Computed values

* strontium yttrium gallium oxide (SrY2Ga2O7) (space group I4/mmm, tetragonal), (1 0 1) surface: r²SCAN+rVV10 surface energy 1.4 J/m²
* Ta2N (space group P-31m), (20-21) surface: r2SCAN meta-GGA surface energy 3.0 J/m²
* lutetium hafnium boride (LuHf2B6) (space group R-3m, rhombohedral), (10-11) surface: r2SCAN meta-GGA surface energy 3.1 J/m²
* TiGeO4 (space group P2/c), (010) surface: r2SCAN meta-GGA surface energy 1.1 J/m²
* Mg-Zr-Rh compound MgZrRh2 (space group P4/mmm, tetragonal), (1 0 2) surface: r2SCAN meta-GGA surface energy 1.8 J/m²
* potassium scandium sulfide (K7Sc15S18) (space group P-3, trigonal), (0001) surface: r²SCAN+rVV10 surface energy 0.1 J/m²
* Bi3GeVMoO12(3 1 0) (space group Cc, monoclinic): r2SCAN meta-GGA surface energy 0.5 J/m²
* lead hafnium sulfide (PbHfS3) (space group Pnma, orthorhombic), (0 0 1) surface: r2SCAN meta-GGA surface energy 0.6 J/m²
* silver copper selenide (AgCuSe) (space group C2/m, monoclinic), (1 1 0) surface: r2SCAN meta-GGA (remark: perhaps lowered by a distortion) surface energy 0.3 J/m²
* magnesium mercury nitride (Mg23HgN16) (space group P1, triclinic), (1 0 0) surface: r2SCAN meta-GGA surface energy 1.4 J/m²
* α-AgSbS2 (space group C2/c), (101) surface: r²SCAN+rVV10 surface energy 0.4 J/m²
* titanium tantalum oxide (Ti5TaO3) (space group P31m, trigonal), (21-31) surface: r2SCAN meta-GGA surface energy 2.1 J/m²